First-principles data

[unimolecular rate theory on ωB97M-V//PBE0-D3(BJ)] gaseous Al(acac)Cl2, 10 Pa in 100 Pa of N2, acac: acetylacetonate (remark: this method missed its lab check on main-group rates; faster routes may be missing): log10 of an upper bound on the total one-step unimolecular decomposition rate in s⁻¹ (100 °C) = -29.1, log10 of an upper bound on the total one-step unimolecular decomposition rate in s⁻¹ (200 °C) = -18.5, log10 of an upper bound on the total one-step unimolecular decomposition rate in s⁻¹ (300 °C) = -12.3, log10 of an upper bound on the total one-step unimolecular decomposition rate in s⁻¹ (400 °C) = -8.3, temperature at which an upper bound on the total one-step unimolecular decomposition rate reaches 0.01 s⁻¹ = 660 °C
[unimolecular rate theory on PBE0-D3(BJ)] gaseous NiI2, 10 Pa in 100 Pa of N2 (remark: the same calculation in ωB97M-V missed its lab check on main-group rates; spin-orbit coupling is treated only roughly): log10 of an upper bound on the total one-step unimolecular decomposition rate in s⁻¹ (100 °C) = -22.3, log10 of an upper bound on the total one-step unimolecular decomposition rate in s⁻¹ (200 °C) = -15.5, log10 of an upper bound on the total one-step unimolecular decomposition rate in s⁻¹ (300 °C) = -11.0, log10 of an upper bound on the total one-step unimolecular decomposition rate in s⁻¹ (400 °C) = -8.0, temperature at which an upper bound on the total one-step unimolecular decomposition rate reaches 0.01 s⁻¹ = 760 °C
[unimolecular rate theory on r2SCAN-D4//PBE0-D3(BJ)] gaseous C2H4, 10 Pa in 100 Pa of N2 (remark: the same calculation in ωB97M-V missed its lab check on main-group rates; faster routes may be missing): log10 of an upper bound on the total one-step unimolecular decomposition rate in s⁻¹ (100 °C) = -45.9, log10 of an upper bound on the total one-step unimolecular decomposition rate in s⁻¹ (200 °C) = -33.1, log10 of an upper bound on the total one-step unimolecular decomposition rate in s⁻¹ (300 °C) = -24.9, log10 of an upper bound on the total one-step unimolecular decomposition rate in s⁻¹ (400 °C) = -19.1
[unimolecular rate theory on r2SCAN-D4//PBE0-D3(BJ)] gaseous Ir(acac)3, 10 Pa in 100 Pa of N2, acac: acetylacetonate (remark: the same calculation in ωB97M-V missed its lab check on main-group rates): log10 of an upper bound on the total one-step unimolecular decomposition rate in s⁻¹ (100 °C) = -21.9, log10 of an upper bound on the total one-step unimolecular decomposition rate in s⁻¹ (200 °C) = -12.6, log10 of an upper bound on the total one-step unimolecular decomposition rate in s⁻¹ (300 °C) = -6.4, log10 of an upper bound on the total one-step unimolecular decomposition rate in s⁻¹ (400 °C) = -2.2, temperature at which an upper bound on the total one-step unimolecular decomposition rate reaches 0.01 s⁻¹ = 405 °C
[unimolecular rate theory on CCSD(T)//PBE0-D3(BJ)] gaseous CH3CH2CH2CH2CH3, 10 Pa in 100 Pa of N2 (remark: the same calculation in ωB97M-V missed its lab check on main-group rates; faster routes may be missing): log10 of an upper bound on the total one-step unimolecular decomposition rate in s⁻¹ (100 °C) = -30.3, log10 of an upper bound on the total one-step unimolecular decomposition rate in s⁻¹ (200 °C) = -19.4, log10 of an upper bound on the total one-step unimolecular decomposition rate in s⁻¹ (300 °C) = -12.4, log10 of an upper bound on the total one-step unimolecular decomposition rate in s⁻¹ (400 °C) = -7.4, temperature at which an upper bound on the total one-step unimolecular decomposition rate reaches 0.01 s⁻¹ = 555 °C
[unimolecular rate theory on PBE0-D3(BJ)] gaseous Si(CH3)3(N(C(CH3)(NCH3))(CH3)), 10 Pa in 100 Pa of N2 (remark: the same calculation in ωB97M-V missed its lab check on main-group rates; faster routes may be missing): log10 of an upper bound on the total one-step unimolecular decomposition rate in s⁻¹ (100 °C) = -24.0, log10 of an upper bound on the total one-step unimolecular decomposition rate in s⁻¹ (200 °C) = -15.7, log10 of an upper bound on the total one-step unimolecular decomposition rate in s⁻¹ (300 °C) = -9.6, log10 of an upper bound on the total one-step unimolecular decomposition rate in s⁻¹ (400 °C) = -5.3, temperature at which an upper bound on the total one-step unimolecular decomposition rate reaches 0.01 s⁻¹ = 500 °C
[unimolecular rate theory on ωB97M(2)//PBE0-D3(BJ)] gaseous NiO, 10 Pa in 100 Pa of N2 (remark: the same calculation in ωB97M-V missed its lab check on main-group rates; a ground state's spin is unsure): log10 of an upper bound on the total one-step unimolecular decomposition rate in s⁻¹ (100 °C) = -53.7, log10 of an upper bound on the total one-step unimolecular decomposition rate in s⁻¹ (200 °C) = -41.0, log10 of an upper bound on the total one-step unimolecular decomposition rate in s⁻¹ (300 °C) = -32.6, log10 of an upper bound on the total one-step unimolecular decomposition rate in s⁻¹ (400 °C) = -26.8
[unimolecular rate theory on PBE0-D3(BJ)] gaseous CH3NCCH2, 10 Pa in 100 Pa of N2 (remark: the same calculation in ωB97M-V missed its lab check on main-group rates; faster routes may be missing): log10 of an upper bound on the total one-step unimolecular decomposition rate in s⁻¹ (100 °C) = -14.7, log10 of an upper bound on the total one-step unimolecular decomposition rate in s⁻¹ (200 °C) = -8.4, log10 of an upper bound on the total one-step unimolecular decomposition rate in s⁻¹ (300 °C) = -4.4, log10 of an upper bound on the total one-step unimolecular decomposition rate in s⁻¹ (400 °C) = -1.7, temperature at which an upper bound on the total one-step unimolecular decomposition rate reaches 0.01 s⁻¹ = 385 °C
[unimolecular rate theory on ωB97M-V//PBE0-D3(BJ)] gaseous Al(EtCp)I2, 10 Pa in 100 Pa of N2 (remark: this method missed its lab check on main-group rates; faster routes may be missing): log10 of an upper bound on the total one-step unimolecular decomposition rate in s⁻¹ (100 °C) = -14.8, log10 of an upper bound on the total one-step unimolecular decomposition rate in s⁻¹ (200 °C) = -8.9, log10 of an upper bound on the total one-step unimolecular decomposition rate in s⁻¹ (300 °C) = -5.0, log10 of an upper bound on the total one-step unimolecular decomposition rate in s⁻¹ (400 °C) = -2.3, temperature at which an upper bound on the total one-step unimolecular decomposition rate reaches 0.01 s⁻¹ = 415 °C
[unimolecular rate theory on r2SCAN-D4//PBE0-D3(BJ)] gaseous WOBr2, 10 Pa in 100 Pa of N2 (remark: the same calculation in ωB97M-V missed its lab check on main-group rates; a ground state's spin is unsure): log10 of an upper bound on the total one-step unimolecular decomposition rate in s⁻¹ (100 °C) = -41.0, log10 of an upper bound on the total one-step unimolecular decomposition rate in s⁻¹ (200 °C) = -29.7, log10 of an upper bound on the total one-step unimolecular decomposition rate in s⁻¹ (300 °C) = -22.4, log10 of an upper bound on the total one-step unimolecular decomposition rate in s⁻¹ (400 °C) = -17.3
[unimolecular rate theory on CCSD(T)//PBE0-D3(BJ)] gaseous WOF, 10 Pa in 100 Pa of N2 (remark: the same calculation in ωB97M-V missed its lab check on main-group rates; spin-orbit coupling is treated only roughly; a ground state's spin is unsure): log10 of an upper bound on the total one-step unimolecular decomposition rate in s⁻¹ (100 °C) = -67.5, log10 of an upper bound on the total one-step unimolecular decomposition rate in s⁻¹ (200 °C) = -51.2, log10 of an upper bound on the total one-step unimolecular decomposition rate in s⁻¹ (300 °C) = -40.6, log10 of an upper bound on the total one-step unimolecular decomposition rate in s⁻¹ (400 °C) = -33.2
[unimolecular rate theory on PBE0-D3(BJ)] gaseous AlI3, 10 Pa in 100 Pa of N2 (remark: the same calculation in ωB97M-V missed its lab check on main-group rates; faster routes may be missing): log10 of an upper bound on the total one-step unimolecular decomposition rate in s⁻¹ (100 °C) = -31.3, log10 of an upper bound on the total one-step unimolecular decomposition rate in s⁻¹ (200 °C) = -20.9, log10 of an upper bound on the total one-step unimolecular decomposition rate in s⁻¹ (300 °C) = -15.2, log10 of an upper bound on the total one-step unimolecular decomposition rate in s⁻¹ (400 °C) = -11.2
[unimolecular rate theory on CCSD(T)//PBE0-D3(BJ)] gaseous CH3NHCCH, 10 Pa in 100 Pa of N2 (remark: the same calculation in ωB97M-V missed its lab check on main-group rates; faster routes may be missing): log10 of an upper bound on the total one-step unimolecular decomposition rate in s⁻¹ (100 °C) = -21.1, log10 of an upper bound on the total one-step unimolecular decomposition rate in s⁻¹ (200 °C) = -13.0, log10 of an upper bound on the total one-step unimolecular decomposition rate in s⁻¹ (300 °C) = -8.0, log10 of an upper bound on the total one-step unimolecular decomposition rate in s⁻¹ (400 °C) = -4.5, temperature at which an upper bound on the total one-step unimolecular decomposition rate reaches 0.01 s⁻¹ = 505 °C
[unimolecular rate theory on ωB97M(2)//PBE0-D3(BJ)] gaseous CH3OH, 10 Pa in 100 Pa of N2 (remark: the same calculation in ωB97M-V missed its lab check on main-group rates): log10 of an upper bound on the total one-step unimolecular decomposition rate in s⁻¹ (100 °C) = -38.7, log10 of an upper bound on the total one-step unimolecular decomposition rate in s⁻¹ (200 °C) = -27.5, log10 of an upper bound on the total one-step unimolecular decomposition rate in s⁻¹ (300 °C) = -20.3, log10 of an upper bound on the total one-step unimolecular decomposition rate in s⁻¹ (400 °C) = -15.2
[unimolecular rate theory on ωB97M(2)//PBE0-D3(BJ)] gaseous Al(CH2CHCH2)(CH3)2, 10 Pa in 100 Pa of N2 (remark: the same calculation in ωB97M-V missed its lab check on main-group rates): log10 of an upper bound on the total one-step unimolecular decomposition rate in s⁻¹ (100 °C) = -13.8, log10 of an upper bound on the total one-step unimolecular decomposition rate in s⁻¹ (200 °C) = -8.1, log10 of an upper bound on the total one-step unimolecular decomposition rate in s⁻¹ (300 °C) = -4.4, log10 of an upper bound on the total one-step unimolecular decomposition rate in s⁻¹ (400 °C) = -1.7, temperature at which an upper bound on the total one-step unimolecular decomposition rate reaches 0.01 s⁻¹ = 390 °C
[unimolecular rate theory on PBE0-D3(BJ)] gaseous WI3, 10 Pa in 100 Pa of N2 (remark: the same calculation in ωB97M-V missed its lab check on main-group rates): log10 of an upper bound on the total one-step unimolecular decomposition rate in s⁻¹ (100 °C) = -26.8, log10 of an upper bound on the total one-step unimolecular decomposition rate in s⁻¹ (200 °C) = -18.6, log10 of an upper bound on the total one-step unimolecular decomposition rate in s⁻¹ (300 °C) = -13.3, log10 of an upper bound on the total one-step unimolecular decomposition rate in s⁻¹ (400 °C) = -9.7